First-principles data

formula	case	method	remark	result
clean (010) surface of orthorhombic NiSi (Pnma, b < a and b < c)	reaction Hf(NMe2)4 → C8H23HfN4* + H* (by C-H scission; Hf(NMe2)4 = tetrakis(dimethylamido)hafnium) at a full inhibitor layer of butanethiol (bound by BuSH → C4H9S* + H*; 4.4 per nm²), 1.13 nm² surface unit cell	optB88-vdW//r²SCAN+rVV10	not checked against measurements; crowded by its periodic images; the slab has a lower form	activation barrier (from the adsorbed state) 2.64 eV
bare cubic TaN(100), distorted	reaction Hacac → acac* + H* (by O-H scission, with the H going to the surface's N; Hacac = acetylacetone (enol)), at a gas pressure of 10 Pa, in a 1.54 nm² simulation cell	transition-state theory on rev-vdW-DF2//r²SCAN+rVV10	this method missed its lab check on sticking probabilities; a lower path may exist; a structure isn't fully relaxed; its electronic state is in doubt; the ideal slab's distortion is peculiar to this cell; the product can fall back, so it assumes a further step that takes 1 s	log10 of the net rate per site in s⁻¹, ignoring competing reactions (150 °C) -2.6; log10 of the net rate per site in s⁻¹, ignoring competing reactions (250 °C) -0.6; log10 of the net rate per site in s⁻¹, ignoring competing reactions (350 °C) -0.5; log10 of the net rate per site in s⁻¹, ignoring competing reactions (450 °C) -0.4